First-principles data

Compound & Space group & Case & Theory & Remark & Result \\
\hline
tetragonal HfS (100) surface & I41md & 11.8 Å thick layer & DFT-r2SCAN & - & average distance from each atom to its closest neighbor 2.552 Å; slab thickness d between the centres of the outermost atoms 10.46 Å; minimum nearest-neighbour distance 2.449 Å \\
trigonal BaPbOsO6 & P312 & - & DFT-PBEsol & - & unit cell dimension a 5.674 Å; unit-cell parameter c 5.391 Å \\
rhombohedral PdGaO2 (11-20) surface & R-3m & 5.9 Å thick layer & DFT-r2SCAN & - & average distance from each atom to its closest neighbor 1.912 Å; slab thickness d between the centres of the outermost atoms 4.541 Å; minimum nearest-neighbour distance 1.827 Å \\
HgZn2Te3 & Cc & (010) surface, 19.8 Å film & HSEsol & doubtful: it includes the strain energy of another functional's geometry & specific surface energy 0.26 J/m² \\
Ba3SiGe2O9 & R-3m & - & SevenNet-0 (machine-learned potential) & - & bulk modulus 114 GPa \\
tetragonal Ti5Cu3 & P4/mmm & neutral titanium-on-copper antisite (Ti_Cu) (site 2 of 2), 32-atom host supercell & DFT-HSE06 & - & DOS within ~0.4 eV of EF 0.582 states/eV per atom \\
monoclinic GeSi2O6 (010) surface & C2/c & 11.1 Å thick layer & MACE-MPA-0 (machine-learned potential) & - & specific surface energy 1.95 J/m² \\
MgScNb2N4 & P2/m & - & DFT-HSE06 & - & DOS within ~0.4 eV of EF 0.279 states/eV per atom \\
hexagonal TaNiGa (10-10) surface & P-62m & 21.7 Å thick layer & HISS & - & DOS within ~0.2 eV of EF 0.424 states/eV per atom \\
Ti6Ir5 & Cmmm & (010) surface, 12.7 Å film & DFT-PBEsol & - & DOS within ~0.2 eV of EF 0.798 states/eV per atom \\
cubic YZrZn2 (110) surface & Fm-3m & 7.2 Å thick layer & BEEF-vdW & - & DOS within ~0.2 eV of EF 1.102 states/eV per atom \\
monoclinic AgCuGa2Se2Te2 & C2 & iodine replacing tellurium (I_Te), 1 of 10 replaced & DFT-r2SCAN & - & unit cell dimension a 8.434 Å; unit cell dimension b 11.73 Å; unit-cell parameter c 5.962 Å; average distance from the impurity site to the 4 nearest atoms 2.849 Å; relative change in mean atomic volume 1.296 % \\